Simulation summary

We ran LAK on r²SCAN geometries on a Zn atom (neighbours O at 1.95, 2.04 and 2.05 Å; H at 1.61 Å; nearest metal Zn at 2.75 Å; 1.61 Å from the defect) at an O vacancy holding two H (charge 0; as two H on metals; the missing O was bonded to 3 Zn; nearest metals Zn at 1.6 Å, Zn at 2.1 Å, Zn at 2.3 Å, Zn at 3.1 Å and In at 3.7 Å) in amorphous InGaZnO₄ cooled from the melt at 270 K/ps (remark: such values missed their lab check; a learned potential made the glass; the sign means little, as η is near 1) and found that its ⁶⁷Zn quadrupolar coupling constant C_Q is 13.6 MHz and its quadrupole asymmetry parameter η is 0.97.